[PBEsol+D3] orthorhombic potassium sodium oxide (KNaO) (Cmmm, no. 65) (remark: doubtful: it includes the strain energy of another functional's geometry): K₂O–Na₂O mixing energy (P42/mnm endmembers as reference) = 13.08 meV per atom